DFT results

PdZn(11-20) surface in R-3m, rhombohedral, 7.1 Å film / PBE / work function: 4.36 eV
ordered Ta0.5Nb0.5N(11-20) surface in P-6m2, hexagonal, 7.4 Å film / PBE / work function: 4.04 eV
WMo2(001) surface in Fmmm, orthorhombic, 20.2 Å film / PBEsol / work function: 4.62 eV
ordered PtSe0.5Te1.5(010) surface in Cm, monoclinic, 6.0 Å film / PBE / work function: 4.98 eV
W2MoSi6(001) surface in C222, orthorhombic, 6.6 Å film / r2SCAN / work function: 4.21 eV
umangite (Cu3Se2), (100) face, 6.2 Å film / PBEsol / work function: 5.39 eV
TiNbAl4(010) surface in Amm2, orthorhombic, 7.8 Å film / revPBE / work function: 3.84 eV
TaC, (110) film, about 8 Å thick, with Zr for the outermost Ta / optB88-vdW / work function: 3.49 eV
Bi2Sb2SeTe5, Cd substituting for Sb (next to 1 Se and 5 Te) in a sheet, 1 in 4 / PBEsol (remark: doubtful) / work function: 5.12 eV
dinickel silicide(100) surface in Pnma, orthorhombic, 10.0 Å film / PBE / work function: 4.66 eV; vs observed: Ni2Si (Pnma): work function 4.94 eV
LuNi4As2 in P42/mnm, (001) surface, 9.3 Å film / PBE / work function: 4.19 eV
PtPb4(101) surface in P4/nbm, tetragonal, 8.9 Å film / PBEsol / work function: 3.87 eV